Calculated properties

optB88-vdW//rev-vdW-DF2 gives the reaction TiCpCl3* + AlCl3* → TiCpCl2* + AlCl4* on Al-terminated Al3Ti(110) (remark: this method puts whole depositions too far uphill) a reaction energy (each species adsorbed separately) of -0.41 eV.

r2SCAN+rVV10 predicts that a full inhibitor layer of trimethoxy(phenyl)silane (bound by SiPh(OMe)3 + H* → SiC8H11O2* + CH4O) on OH-terminated amorphous SiO2 (4.1 OH nm⁻²) (grafting density 2.1 molecules/nm², 1.45 nm² simulation cell) (remark: one patch of a glass that a learned potential made; the slab has a lower form; this layer may not form) has a highest occupied level of the slab (relative to vacuum) of -6.25 eV and a lowest unoccupied level of the slab (relative to vacuum) of -1.37 eV.

r2SCAN meta-GGA gives LaOs4Sb12 (space group Im-3) (structure optimized with r2SCAN) a mean Fermi velocity of 2.64 ×10⁵ m/s.

transition-state theory on r2SCAN+rVV10 predicts that the reaction Ru(tmm)(CO)3 → Ru(tmm)(CO)2* + CO (Ru(tmm)(CO)3 = tricarbonyl(trimethylenemethane)ruthenium) at a full inhibitor layer of aniline (bound by aniline + OH* → C6H6N* + H2O; 4.2 per nm²) on OH-terminated amorphous HfO2 (6.7 OH nm⁻²) (cell footprint 1.19 nm², gas pressure set to 10 Pa) (remark: not checked against measurements; a surface atom is drawn up, over an unknown barrier; from a constrained structure, not a true saddle; one patch of a glass that a learned potential made; the final products' energy is unknown; with estimated vibrations) has a log10 of the net rate per site in s⁻¹, ignoring competing reactions (150 °C) of -37.2, a log10 of the net rate per site in s⁻¹, ignoring competing reactions (250 °C) of -30.1 and a log10 of the net rate per site in s⁻¹, ignoring competing reactions (350 °C) of -25.4.

CCSD(T)//ωB97X-D3(BJ) gives gaseous ReMe3 (name: trimethylrhenium) (remark: not checked against measurements) an adiabatic ionization energy of 6.55 eV, a vertical electron affinity of 0.41 eV, an adiabatic electron affinity of 0.72 eV and an anion vertical detachment energy of 1.17 eV.

HSE06 hybrid DFT predicts that an N atom (bonded to 1 H at 1.01 Å and 2 Si at 1.71 to 1.75 Å; 5.1 Å from the defect's centre; 2.9 Å into the amorphous Si3N4 from the interface) at an N vacancy (charge 0; spin moment 1 μB; 5.8 Å into the amorphous Si3N4 from the interface) in a stack of SiO2/Si3N4 (remark: one small model of the interface; atoms move off their sites) has an intrinsic-atomic-orbital (IAO) charge of N (ground state) of -1.03 e.

HSE06 (partly with r2SCAN force constants) + T-matrix and Boltzmann transport predicts that a Zr dopant on a B site in zinc-blende BP (space group F-43m) (q = +1, Zr relaxed off-site, no electron–phonon scattering, defect density 1e20 cm⁻³) (remark: the same calculation in r2SCAN missed its lab check on dopants that give free carriers; from a small supercell, whose images affect the defect strongly) has a lattice thermal conductivity at 300 K (free paths limited by boundaries to 20 nm) of 24.2 W/(m K), a lattice thermal conductivity at 300 K (free paths limited by boundaries to 100 nm) of 47.2 W/(m K) and a lattice thermal conductivity at 300 K (free paths limited by boundaries to 1000 nm) of 71.7 W/(m K).

CCSD(T)//PBE0-D3(BJ) predicts that the gas-phase reaction WCl4 → WCl3 + Cl has a bond dissociation enthalpy at 298 K of 357.4 kJ/mol.

PW6B95-D3(BJ)//ωB97X-D3(BJ) gives gaseous RhF5I (remark: spin-contaminated; a ground state's spin is unsure) an energy of the quartet relative to the doublet of -0.7 kJ/mol.

DFT (PBEsol) predicts that Sc/Nb co-substituted Pca2₁ Hf0.5Zr0.5O2 (Sc on 12.5% of cation sites, Nb on 12.5% of cation sites) (fully relaxed Hf12Zr12Sc4Nb4O64 supercell, one special quasi-random structure) (remark: not checked against measurements) has a lattice constant a of 5.224 Å, a lattice constant b of 5.004 Å and a lattice constant c of 5.035 Å.

PBE0-D3(BJ)//ωB97X-D3(BJ) gives the gas-phase dissociation AlF3(OMe2) → AlF2(OMe2) + F (remark: not checked against measurements) a bond dissociation energy at 0 K of 6.85 eV.

transition-state theory on r2SCAN+rVV10 predicts that the reaction SiMe3(OMe) → SiMe3* + OMe* (SiMe3(OMe) = methoxytrimethylsilane) on pristine W(110) (cell footprint 1.13 nm², gas pressure set to 10 Pa) (remark: this method missed its lab check on sticking probabilities; with estimated vibrations) has a log10 of the prefactor of the reaction from the adsorbed state in s⁻¹ (250 °C) of 10.9 and a log10 of the rate constant of the reaction from the adsorbed state in s⁻¹ (250 °C) of 7.9.

HSE06 (partly with r2SCAN force constants) + T-matrix and Boltzmann transport predicts that a vanadium dopant on an Al site in AlN (neutral defect with 2 unpaired electrons, concentration 1 × 10²⁰ cm⁻³, directionally averaged) (remark: the same calculation in r2SCAN missed its lab check; leaves out scattering by the defect's spin or reorientation) has a lattice thermal conductivity at 300 K (free paths limited by boundaries to 20 nm) of 31.2 W/(m K), a lattice thermal conductivity at 300 K (free paths limited by boundaries to 100 nm) of 68.8 W/(m K) and a lattice thermal conductivity at 300 K (free paths limited by boundaries to 1000 nm) of 121 W/(m K).

transition-state theory on RPBE with r2SCAN+rVV10's prefactor gives Cu/Al(2 ML)/Ru(0001) (single adatom, pseudomorphic film) (remark: not checked against measurements; the adatom is metastable, as it's lower once it enters or rearranges the surface; the added element's arrangement is assumed; the prefactor is assumed, and may be tenfold off; only a scale, as the barrier is under 3 kT) a rate per path of exchange with a surface atom (25 °C) of 2.7e+12 s⁻¹, a rate per path of exchange with a surface atom (100 °C) of 2.7e+12 s⁻¹, a rate per path of exchange with a surface atom (250 °C) of 2.7e+12 s⁻¹ and a rate per path of exchange with a surface atom (400 °C) of 2.7e+12 s⁻¹.

scalar-relativistic MP2 gives a single gas-phase pair of neutral C and Bi atoms (zero of energy at infinitely separated atoms, lowest electronic state obtained) (remark: not checked against measurements; lacks spin-orbit coupling, which matters here) an interaction energy (0.8 Å apart) of 169.9 eV, an interaction energy (0.9 Å apart) of 106.2 eV, an interaction energy (1 Å apart) of 67.05 eV, an interaction energy (1.1 Å apart) of 41.93 eV, an interaction energy (1.2 Å apart) of 25.43 eV and an interaction energy (1.3 Å apart) of 14.55 eV.

optB88-vdW//r2SCAN+rVV10 gives the reaction WCl5 → WCl4* + Cl* at a full inhibitor layer of butanethiol (bound by BuSH → C4H9S* + ½ H2; 5.6 per nm²) on bare TiN(100) surface (in-plane cell area 1.78 nm²) (remark: not checked against measurements; from a constrained structure, not a true saddle; the inhibitors move aside, over an unknown barrier; the reference layer relaxed to a lower form; the top may be a constrained point on the way into the layer) a transition-state energy (relative to the separated reactants) of 1.91 eV and a shift of the transition-state energy by the inhibitor (inhibited less uninhibited surface, each at its best site) of 6.38 eV.

r2SCAN+rVV10 predicts that (Gd, F)-codoped Pbcn HfO2 with 3.12% of the cations replaced by Gd and 1.56% of the anions by F (fully relaxed Hf31GdO63F supercell, one special quasi-random structure) has a volume per cation site of 36.65 Å³.

r2SCAN with semicore states predicts that an O atom (bonded to 1 In, 1 Ga and 2 Zn at 1.86 to 2.18 Å) in amorphous InGaZnO4 (quenched sample no. 3, free of defects) (remark: such values missed their lab check; a learned potential made the glass) has a quadrupole coupling C_Q of ¹⁷O of -2.05 MHz.

r2SCAN+rVV10 gives a tetragonal P4mm BaTiO3(001) slab between two Rh-terminated RhAl(001) contacts held at the same potential (17 cation layers, TiO2-terminated, CsCl-type RhAl strained to match the film, abrupt interfaces, single domain, layers numbered from the interface the polarization points away from) (remark: not checked against measurements; the electrode is strained by up to 5.7%) a mean cation Bader charge in cation plane 13 of 2.29 e, a mean cation Bader charge in cation plane 14 of 1.56 e, a mean cation Bader charge in cation plane 15 of 2.29 e, a mean cation Bader charge in cation plane 16 of 1.56 e and a mean cation Bader charge in cation plane 17 of 2.09 e.

PBE0-D3(BJ)//ωB97X-D3(BJ) predicts that the gas-phase dissociation Me2O → CH2OMe + H (parent molecule: dimethyl ether) (remark: not checked against measurements) has a bond dissociation energy at 0 K of 3.91 eV.

binary-encounter-Bethe (BEB) theory on Hartree-Fock orbitals with an ωB97M-V threshold predicts that gaseous RhI2 (name: rhodium diiodide) (remark: not checked against measurements; Hartree-Fock's electronic state may differ from DFT's; a ground state's spin is unsure) has an electron-impact ionization rate coefficient (Maxwellian electrons, kT = 2 eV) of 8.2e-16 m³/s, an electron-impact ionization rate coefficient (Maxwellian electrons, kT = 3 eV) of 5.7e-15 m³/s, an electron-impact ionization rate coefficient (Maxwellian electrons, kT = 5 eV) of 3.1e-14 m³/s and an electron-impact ionization rate coefficient (Maxwellian electrons, kT = 10 eV) of 1.3e-13 m³/s.

rev-vdW-DF2 gives the reaction Mo(cyclo[CCHCHCHCH])(CH2CHCH2)(CO)2* → Mo(CH2CHCH2)(CO)2* + cyclo[CCHCHCHCH]* on Mo(111) (remark: this method missed its lab check; the saddle has no imaginary mode on a rigid slab; the barrier may be far too high, as the path may not begin at the reactant's lowest pose) an activation barrier from the adsorbed reactant of 0.36 eV.

r2SCAN meta-GGA predicts that interstitial fluorine at an a-type threading edge dislocation (TED) in GaN (space group P6_3mc) (Burgers vector 1/3⟨11-20⟩, line along [0001], glide plane (1-100), core structure: 5/7 ring, one defect per 10.4 Å of line) has a distance from F to its nearest atom (at the core, charge +1) of 1.88 Å, a Löwdin charge of F (at the core, charge +1) of -0.41 e, a distance of its best site from the core's centre (charge +1) of 0.8 Å and an excess Voronoi volume of its best site in the clean core (charge +1) of 2.8 %.

ωB97M-V//ωB97X-D3(BJ) predicts that dissociative ionization of gas-phase ZrClI by electron impact to give ZrCl⁺ + I + 2e⁻ (remark: not checked against measurements) has a thermochemical threshold energy at 0 K of 10.33 eV.

transition-state theory on r2SCAN+rVV10 predicts that tetrakis(ethylmethylamido)hafnium adsorbed on a full inhibitor layer of 3-hexyne (bound by hexyne → C6H9* + ½ H2; 2.7 per nm²) on pristine Cu(111) (cell footprint 1.48 nm², gas pressure set to 10 Pa) (remark: not checked against measurements; with estimated vibrations) has a log10 of the equilibrium fractional coverage by the intact molecule, ignoring reactions (250 °C) of -9.7.

ωB97M-V/SMD//B3LYP-D4 gives the aqueous cleavage of the Zn-O bond of Zn(OH)(H2O)2-OSn(OH)3 (a cluster model of an oxide of In, Ga, Zn or Sn, such as IGZO or ITO) by acid hydrolysis with H3O⁺ (3 additional explicit water molecules, 1 M etchant, hydrolysis) (remark: this method missed its lab check; the change with temperature is unreliable; a structure keeps a stray imaginary mode; the metal has fewer neighbors than in many solids, so may react far more easily than its film; the metal may hold too few waters; ωB97M-V's barriers on metals are below measured ones; forms with a further bridge, which can be much lower, were left out) a Gibbs energy barrier at 80 °C (largest rise from the reactants or any minimum reached first) of 37.7 kJ/mol, a log10 of the Eyring rate per bond in s⁻¹ (80 °C, 1 mol/L of etchant) of 7.3, a Gibbs energy barrier at 160 °C (largest rise from the reactants or any minimum reached first) of 41.4 kJ/mol and a log10 of the Eyring rate per bond in s⁻¹ (160 °C, 1 mol/L of etchant) of 8.0.

r2SCAN meta-GGA gives the Al adatom on the terminating Al layer of C2/m-phase CuAl(110) (ideally cleaved surface, lowest-energy termination, cell angle β = 125°) (remark: not checked against measurements; this ideal face wouldn't be stable in equilibrium; the path runs obliquely to this direction) a Vineyard attempt frequency (along [1-10]) of 8.0 THz and a magnitude of the saddle's imaginary frequency (along [1-10]) of 1.4 THz.

CCSD(T)//ωB97X-D3(BJ) predicts that the polar dissociation of an isolated AlH3(PH3) molecule to AlH3⁻ and PH3⁺ by electron impact (remark: not checked against measurements) has a thermochemical threshold energy at 0 K of 9.99 eV.

r2SCAN meta-GGA gives Hf0.5Zr0.5O2:Ce (Pca2₁, Ce on 6.25% of cation sites) ((111) growth plane, +3% biaxial strain, disorder represented by a single quasi-random Hf15Zr15Ce2O64 supercell) (remark: not checked against measurements) a mean static permittivity (at fixed strain) of 31.5, a static permittivity normal to the film (at fixed strain) of 30.0, a mean optical permittivity of 4.97, a static permittivity along the long axis a (at fixed strain) of 22.7, a static permittivity along b (at fixed strain) of 33.9 and a static permittivity along the polar axis c (at fixed strain) of 38.0.

HSE06 on r2SCAN geometries predicts that an O atom (bonded to 3 Ga; 3.08 Å from the defect) at interstitial H (charge -1; as H on metal; nearest metals Ga at 1.6 Å, Ga at 2.4 Å, Ga at 2.9 Å, Ga at 3.0 Å and Zn at 3.1 Å) in gallium zinc oxide (amorphous, 5 Ga per 1 Zn) (remark: such values missed their lab check; a learned potential made the glass; usually not the lowest form at this charge) has a quadrupole coupling C_Q of ¹⁷O of 3.62 MHz.

r2SCAN meta-GGA gives a recoiling O atom in Al2O3 (corundum structure, bonded to 4 Al, 190-atom cell at 0 K, kicked about 3° off [10-10], 39° from pointing at a bonded neighbour, on a line that passes 0.2 Å from the O atom 2.9 Å ahead, one trajectory after a recoil of 56.3 eV) (remark: not checked against measurements) a potential energy over the perfect crystal's (at the trajectory's highest frame) of 40.20 eV.

B2GP-PLYP-D3(BJ)//ωB97X-D3(BJ) gives O⁻ formation from gaseous OsO2 by electron-induced ion-pair dissociation, leaving OsO⁺ (remark: not checked against measurements; a ground state's spin is unsure) a thermochemical threshold energy at 0 K of 14.20 eV.